Computed values

Task: estimate the transition-state theory on r2SCAN+rVV10 result for the reaction O-H* + Zr(NEtMe)4 → O-Zr(NEtMe)3* + HNEtMe (first ligand exchange) on hydroxylated (0001) surface of hexagonal La2O3 with 10.0 OH groups per nm² (1.20 nm² cell) (remark: this method missed its lab check on barriers; crowded by its periodic images).
Answer: log10 of the rate constant of crossing the barrier in s⁻¹ (from the adsorbed state, 100 °C) 11.2, log10 of the rate constant of crossing the barrier in s⁻¹ (from the adsorbed state, 200 °C) 11.5, log10 of the rate constant of crossing the barrier in s⁻¹ (from the adsorbed state, 300 °C) 11.8 and log10 of the rate constant of crossing the barrier in s⁻¹ (from the adsorbed state, 400 °C) 11.9

Task: estimate the r2SCAN with half a core hole result for an O atom (neighbours Zn at 2.00 Å (which has 4 O), In at 2.12 Å (5 O), In at 2.20 Å (4 O), Zn at 2.27 Å (5 O); 2.88 Å from the defect) at an O vacancy (charge 0; the missing O was bonded to 3 In and 1 Zn; nearest metals Zn at 1.9 Å, In at 1.9 Å, In at 2.1 Å, In at 2.3 Å and Ga at 3.3 Å) in amorphous 2:1:3 indium-gallium-zinc oxide (1 eV broadening, energy scale calibrated to ZnO's measured peak) (remark: not checked against measurements; a learned potential made the glass).
Answer: peak cross-section of the O K-edge absorption (1st of 5 peaks) 0.60 Mb, peak cross-section of the O K-edge absorption (2nd of 5 peaks) 0.79 Mb, peak cross-section of the O K-edge absorption (3rd of 5 peaks) 0.99 Mb, peak cross-section of the O K-edge absorption (4th of 5 peaks) 1.02 Mb and peak cross-section of the O K-edge absorption (5th of 5 peaks) 0.38 Mb

Q: What does RPBE at r2SCAN's lattice give for a nearest-neighbor H_i–N_C pair in diamond (carbon) (charge +1, C3v symmetry)?
A: The bond length H-N (at the defect) is 1.089 Å.

Q: What does rev-vdW-DF2 give for the reaction AlH2(iPr-amd)* → AlH(iPr-amd)* + H* on Al/Cu-terminated θ-CuAl2(101) (iPr-amd: N,N'-diisopropylacetamidinate) (remark: this method missed its lab check)?
A: The activation barrier from the adsorbed reactant is 0.23 eV and the energy of the transition state relative to the gas-phase reactant is -1.14 eV.

Task: estimate the ωB97X-D3(BJ) result for gaseous La(NH2)(NMe2)2 (name: amidobis(dimethylamido)lanthanum).
Answer: zero-point energy 5.039 eV

Q: What does r2SCAN+rVV10 give for a surface W atom (bonded to H and 10 W, and to C and Ga of the adsorbate; 0.1 Å above the adsorbate-free surface's top heavy atom; one of 3 alike) beside intact adsorbed GaEt3 on W(110) (clean surface) (coverage 0.88 per nm²) (remark: at best metastable, as a reacted form is lower)?
A: The bond length W-H is 2.06 Å, the shortest bond length W-W is 2.73 Å, the longest bond length W-W is 3.20 Å, the bond length W-C (to the adsorbate) is 2.59 Å and the bond length W-Ga (to the adsorbate) is 2.69 Å.

Q: What does DD-r2SCAN give for N on O's site next to a vacancy of O in monoclinic HfO2 (space group P21/c) (on the O site with 4 Hf neighbours at a mean 2.20 Å and the O site with 3 Hf neighbours at a mean 2.08 Å, net spin 1 μB at charge 0 and 0 μB at charge -1, in a metastable form at charge -1) (remark: such barriers missed their lab check, and real ones can be far lower)?
A: The classical capture barrier from the configuration-coordinate curves (electron capture at charge 0) is 0.10 eV and the Marcus capture barrier (electron capture at charge 0) is 0.07 eV.

Task: estimate the HSE06 hybrid DFT result for V_Si with 3 H atoms added, near the interface of Si2N2O on Si(001) (3.5 Å into the Si from interface 1) (remark: one site in one model; one charge is only metastable; an unsure charge correction; this method missed its lab check).
Answer: transition level above valence band of Si (+3/+2) -0.21 eV

Experiment gives SiC (3C, F-43m) a defect level above the valence band of 0.73 eV (for B, acceptor) and a defect level above the valence band of 0.3 eV (for B, acceptor, shallow level).
Q: What does DD-RSH-CAM give for B on Si's site in 3C-SiC (space group F-43m) (remark: this method missed its lab check)?
A: The transition level above valence band (0/-1) is 0.55 eV and the transition level below conduction band (0/-1) is 1.90 eV.

Q: What does r2SCAN meta-GGA give for an O vacancy near the interface of amorphous La2O3 on amorphous HfO2 (4.1 Å into the amorphous HfO2 from interface 2, at a site bonded to 3 Hf) (remark: one site in one model; a nearby site is lower; a lower state of another sort isn't counted; a lower structure may be missing; the same calculation in HSE06 missed its lab check)?
A: The transition level above valence band of amorphous La2O3 (+2/+1) is 2.17 eV.

Task: estimate the r2SCAN with half a core hole result for an O atom (neighbours Zn at 1.82 Å (which has 3 O), In at 2.10 Å (5 O), In at 2.23 Å (5 O); 3.91 Å from the defect) at an O vacancy (charge 0; the missing O was bonded to 3 In and 1 Ga; nearest metals In at 2.0 Å, Ga at 2.0 Å, In at 2.2 Å, In at 2.5 Å and Zn at 3.5 Å) in InGaZnO4 in a low-density amorphous state at 4.75 g/cm³ (remark: such values missed their lab check; a learned potential made the glass).
Answer: shift of the onset of the O K-edge absorption (relative to the same atom without the defect) -0.55 eV and shift of the centroid of the O K-edge absorption (relative to the same atom without the defect) -0.19 eV

Task: estimate the r2SCAN meta-GGA result for the Gd_Zn defect in zinc blende ZnSe (space group F-43m).
Answer: Bader charge of the Gd atom (defect charge +1) 1.83 e

Task: estimate the RPBE on rescaled r2SCAN geometries result for a free-standing (11-20) nanofilm (thickness 0.21 nm) of Al3Ir (space group P63/mmc) (1 atomic layer) (remark: not checked against measurements; partly reconstructed from the ideal cut).
Answer: excess energy over the bulk crystal (0 K) 1.203 eV/atom and excess energy per nominal surface area (0 K) 1.32 J/m²

Task: estimate the PW6B95-D3(BJ)//ωB97X-D3(BJ) result for the homogeneous gas reaction in which Co(CH2CHCH2)(CO)3 and Al(CH3)3 swap ligands to yield Co(CH3)(CO)3 and Al(CH2CHCH2)(CH3)2 (remark: not checked against measurements).
Answer: reaction enthalpy at 298 K 95.8 kJ/mol

Task: estimate the r2SCAN meta-GGA result for the Cd_Zr defect in PZT 50/50 (space group R3m) (remark: this charge state isn't settled).
Answer: distance from the Cd atom to its nearest neighbour, O (charge +2) 2.11 Å, displacement of the Cd atom from the lattice site (charge +2) 0.19 Å, distance from the Cd atom to its nearest neighbour, O (charge -2) 2.15 Å and displacement of the Cd atom from the lattice site (charge -2) 0.11 Å

Task: estimate the G0W0@ωB97X-D3(BJ)//ωB97X-D3(BJ) result for gaseous AsH2(OH) (name: hydroxyarsine).
Answer: binding energy of occupied level 1 (counted from the highest, with levels of like energy grouped) 10.5 eV, binding energy of occupied level 2 (counted from the highest, with levels of like energy grouped) 11.5 eV, binding energy of occupied level 3 (counted from the highest, with levels of like energy grouped) 13.1 eV, binding energy of occupied level 4 (counted from the highest, with levels of like energy grouped) 14.0 eV and binding energy of occupied level 5 (counted from the highest, with levels of like energy grouped) 16.9 eV

Q: What does HSE06 ΔSCF on r2SCAN+rVV10 geometries give for a C atom (bonded to 3 H and N; one of 2 alike) of intact adsorbed HNMe2 on hydroxylated monoclinic ZrO2(-111), with 4.5 bridging OH per nm² (coverage 0.75 per nm²) (remark: not checked against measurements)?
A: The core-level C 1s binding-energy shift (relative to C bonded to 3 H and N in gaseous HNMe2) is -0.74 eV.

Q: What does harmonic transition-state theory on r2SCAN+rVV10//rev-vdW-DF2 give for the reaction Al(CH3CH(CH2)CH3)(iPr-amd)* → Al(CH3CH(CH2)CH3)* + iPr-amd* on Al-terminated NiAl(100) (iPr-amd: N,N'-diisopropylacetamidinate) (remark: the same calculation in rev-vdW-DF2 missed its lab check on barriers; DFT didn't follow the whole path)?
A: The log10 of the forward rate constant in s⁻¹ (200 °C) is 1.9, the log10 of the forward rate constant in s⁻¹ (300 °C) is 3.9, the log10 of the forward rate constant in s⁻¹ (400 °C) is 5.3 and the log10 of the backward rate constant in s⁻¹ (300 °C, per site at unit coverages) is -1.5.

Q: What does ωB97M-V//ωB97X-D3(BJ) give for the gas-phase protolysis Sc(acac)3 + HI → Sc(acac)2I + Hacac (Hacac: acetylacetone (enol), acac: acetylacetonate) (remark: this method missed its lab check on activation energies)?
A: The transition-state enthalpy at 298 K (relative to the separated reactants, singlet path, step 2 of 2) is -2.7 kJ/mol.

Task: estimate the PBE0-D3(BJ)//ωB97X-D3(BJ) result for the gas-phase formation of Hf(CH3O)3(CH3S) and CH3OH from Hf(CH3O)4 and CH3SH by protonolysis (remark: the same calculation in ωB97M-V missed its lab check on transition metals' reaction enthalpies).
Answer: reaction enthalpy at 298 K 40.6 kJ/mol

Task: estimate the HSE06 on r2SCAN geometries result for an O atom (bonded to 1 In and 3 Zn; 3.20 Å from the defect) at interstitial H (charge +1; as a hydroxyl; nearest metals In at 2.5 Å, Zn at 2.5 Å, Zn at 2.6 Å, Zn at 2.8 Å and Zn at 2.8 Å) in amorphous In-Zn oxide (In:Zn = 1:5) (remark: such values missed their lab check; a learned potential made the glass; includes a lasting rearrangement of the glass; the sign means little, as η is near 1).
Answer: quadrupole coupling C_Q of ¹⁷O -3.47 MHz

Task: estimate the HISS result for a nearest-neighbor Li_i–N_O pair in α-quartz silicon dioxide (space group P3221) (net spin 1 μB at charge -1 and 0 μB at charge -2, in a metastable form at charge -1) (remark: one charge is never the lowest (negative U); the pair isn't bound at some charges).
Answer: mass-weighted displacement ΔQ between the charge states (-1/-2) 10.73 amu^½ Å and largest displacement of an atom between the charge states (-1/-2) 1.25 Å

Task: estimate the B3LYP-D4/C-PCM with no outer waters result for [Cu(C2H4NO2)3]⁻(aq) (distorted square pyramidal, doublet, ligand bound by 3 amine N and 2 carboxyl O; ligand, in any protonation state: glycinate).
Answer: N-H bond length of the most positive H 1.022 Å, zero-point energy 553.3 kJ/mol and coordination number of Cu 5

Q: What does binary-encounter-Bethe (BEB) theory on G0W0 levels//ωB97X-D3(BJ) give for gaseous ZnMe(OAc) (name: (acetato)(methyl)zinc) (remark: this method missed its lab check)?
A: The peak total electron-impact ionization cross section is 13.4 Å².

Q: What does HSE06 on r2SCAN geometries give for the 12 Zn atoms in amorphous In-Ga-Zn oxide (In:Ga:Zn = 3:2:1) (defect-free, quenched sample 8) (remark: such values missed their lab check; a learned potential made the glass)?
A: The mean size of the quadrupole coupling C_Q of ⁶⁷Zn (over all) is 20.8 MHz, the mean size of the quadrupole coupling C_Q of ⁶⁷Zn (over the 8 bonded to 4 O) is 22.6 MHz and the mean size of the quadrupole coupling C_Q of ⁶⁷Zn (over the 4 bonded to 5 O) is 17.2 MHz.

Q: What does r2SCAN-D4/SMD//B3LYP-D4 give for HF2⁻ attack with Si–N bond breaking at the SiF2-NH site of a SiF2NH(SiH2NH)3 ring cluster representing silicon nitride in aqueous medium (3 further explicit waters, etchant at 1 mol/L, associative path) (remark: this method missed its lab check; ωB97M-V's Si-N barriers are far below those from measured etch rates)?
A: The Gibbs energy barrier at 25 °C (largest rise from the reactants or any minimum reached first) is 29.0 kJ/mol and the log10 of the Eyring rate per bond in s⁻¹ (25 °C, 1 mol/L of etchant) is 7.7.

Q: What does r2SCAN meta-GGA give for a Ga dangling bond (backed by three N) with added CH3 near the interface of Si3N4 on the polar faces of GaN (0.6 Å into the GaN from interface 1, the Ga face, (0001), of GaN against Si3N4) (remark: one site in one model; the defect moves or rebonds away from this site; the site was built around H, so may be tight; a lower structure may be missing; its depth differs with its charge; not checked against measurements)?
A: The binding energy (positive if bound) relative to a free CH3 radical (Fermi level at the CBM of GaN) is 0.77 eV.

Q: What does r2SCAN meta-GGA give for zirconium disilicide (space group Cmcm) (remark: not checked against measurements)?
A: The bulk ballistic conductance per area at 300 K (along [100]) is 0.332 ×10¹⁵ S/m².

Q: What does optB88-vdW//rev-vdW-DF2 give for the AlH(CH3)2* → Al(CH3)2* + H* step on Al/Sc-terminated Al3Sc(111) carrying 2.5 preadsorbed acetylacetonate (acac) ligands per nm² (2.03 nm² cell, acac: acetylacetonate) (remark: this method puts whole depositions too far uphill)?
A: The reaction energy (each species adsorbed separately) is -0.74 eV.

Task: estimate the HSE06 on r2SCAN+rVV10 geometries result for polar orthorhombic (Pca21) HfO2 with Y on 12.5% of the cation sites and compensating vacancies on 3.12% of the O sites (clamped to the polar phase's (001) plane at +2% biaxial strain, in its own lowest orientation, one quasi-random Hf28Y4O62 cell) (remark: not checked against measurements).
Answer: calculated band gap (counting any defect levels) 5.4 eV

Q: What does optB86b-vdW on r2SCAN geometries give for vacancy-mediated Si diffusion in hafnium diboride (space group P6/mmm) (on Hf's site, paired with a vacancy of Hf) (remark: not checked against measurements; activation energies built on it missed their lab check)?
A: The migration barrier (within the (001) plane) is 4.72 eV, the upper bound on the migration barrier (in all three dimensions) is 8.37 eV and the top of the highest hop in which the guest moves (above the lowest guest-vacancy pair) is 4.72 eV.

Task: estimate the r2SCAN meta-GGA result for an O atom (bonded to 2 In and 2 Zn; 3.47 Å from the defect) at an O vacancy holding one H (charge +1; as H on metal; the missing O was bonded to 1 In and 3 Zn; nearest metals Zn at 1.9 Å, Zn at 1.9 Å, In at 2.4 Å, Zn at 2.8 Å and In at 3.0 Å) in amorphous In-Zn-O with In:Zn = 1:2 (remark: not checked against measurements; a learned potential made the glass; includes a lasting rearrangement of the glass; without the cell's charged background, about 0.2 eV higher per unit of positive charge; with the core hole its sign may differ).
Answer: initial-state O 1s binding-energy shift (relative to its element's mean in the defect-free film) 0.01 eV and initial-state O 1s binding-energy shift (relative to the same atom without the defect) -0.04 eV